DFT results

DFT-PBEsol run on BaGeIrO6 (space group P312) (remark: not the ground state) finished: net magnetic moment = 0.19 μB per atom
rev-vdW-DF2 run on HfAl, (110) film, about 12 Å thick, with Ti for the outermost Hf finished: work function = 3.71 eV
HSE06+D3 run on ZrS2 (space group R-3m), sheet, 2 layers finished: mean electron effective mass = 0.48 electron masses
DFT (LDA) run on Sc2ZrZn, (110) film, about 9 Å thick (on the ordered crystal's own axes) finished: work function = 3.73 eV
DFT (r2SCAN) run on FeIr4Rh3 (space group C2/m) finished: shortest distance between two atoms = 2.651 Å
DFT (LDA) run on CrRh2 (space group P63/mmc), (0001) face, 19.1 Å thick layer finished: density of states within about 0.2 eV of the Fermi level = 0.816 states/eV per atom
PET-OMat-S (machine-learned potential) run on AlB6N4P3 (space group R3m) finished: formation energy = -0.47 eV per atom
HISS run on Bi4GeTe7 (space group P-3m1) finished: computed widest gap near the Fermi level = 1.104 eV, computed gap between filled and empty levels = 1.104 eV [experiment: band gap 0.21 eV (electrical resistivity)]
hybrid DFT (HSE06) run on AlN3Sc2 (space group I4/mmm) finished: volume = 10.4 Å³ per atom
DFT-PBEsol run on BrC2CsN2Ni (space group I4/mmm) finished: elastic constant C33 = 33.51 GPa, elastic constant C44 = 5.16 GPa, largest spin moment on one atom = 1.403 μB, Poisson's ratio (Hill average) = 0.316
HISS run on L12 TaIr3 (space group Pm-3m), Sc substituting for Ta, 1 in 8 finished: density of states within about 0.4 eV of the Fermi level = 0.200 states/eV per atom
DFT-PBEsol run on IrNiRhAl4 (space group Amm2) finished: density of states within about 0.4 eV of the Fermi level = 0.394 states/eV per atom
optPBE-vdW run on Mg2Pt9Sn (space group P4/mmm), V_Pt⁰ (site 3 of 4), supercell size: 24 atoms finished: density of states within about 0.4 eV of the Fermi level = 0.739 states/eV per atom
mTASK run on SnPt2O6 (space group C2/m), sheet, 1 layer finished: computed smallest direct gap = 2.886 eV
DFT (r2SCAN) run on AlNZr3 (space group Cmcm) finished: volume = 17.5 Å³ per atom
DFT (r2SCAN) run on Au5Sb2Sn2 (space group C2/m), Sn_Sb⁰, 27 atoms per supercell, pure elements as reference finished: formation energy = -0.34 eV
SevenNet-l3i5 (machine-learned potential) run on Cs2Ga2OP2 (space group C2/m) finished: formation energy = -0.79 eV per atom
DFT-PBEsol run on AgAl2Co (space group Fm-3m), Al_Ag⁰, 32 atoms per supercell, pure elements as reference finished: formation energy = -0.01 eV
mBJ run on Cd4SeSTe2 (space group I-4) finished: hole mass (harmonic mean over directions) = 0.420 m_e
hybrid DFT (HSE06) run on N2PZr4 (space group Cmcm), V_P⁰, 28 atoms per supercell, pure elements as reference (remark: doubtful: it includes the strain energy of another functional's geometry) finished: formation energy = 3.41 eV
DFT (r2SCAN) run on AlIn4P2Sb3 (space group C2), (100) face, 9.7 Å thick layer finished: computed smallest direct gap = 1.258 eV
hybrid DFT (HSE06) run on Ag2GaY3 (space group P4/mmm) finished: computed band gap = 0.00 eV
SevenNet-l3i5 (machine-learned potential) run on AlBiCsH (space group P3m1) finished: shear modulus (Hill average) = 7.21 GPa, Young's modulus (Hill average) = 18.36 GPa, elastic constant C11 = 25.94 GPa, elastic constant C12 = 12.88 GPa, elastic constant C13 = 5.25 GPa, elastic constant C33 = 24.61 GPa
hybrid DFT (HSE06) run on Ta2Nb4Si5 (space group C2/c), Hf substituting for Ta, 1 in 8 finished: density of states within about 0.4 eV of the Fermi level = 0.387 states/eV per atom